## Be4GaSbTe4 in Imm2
HSE results
calculated band gap: 1.8 eV

## Ra₂PdAg in Amm2
r²SCAN results
calculated band gap: 0.0 eV

## ordered Mg₀.₂₅Hg₀.₅Cd₀.₂₅S in P-4m2
r²SCAN results
calculated band gap: 0.6 eV

## CsRu₄As₃ in P4/mmm
HSE results
calculated band gap: 0.0 eV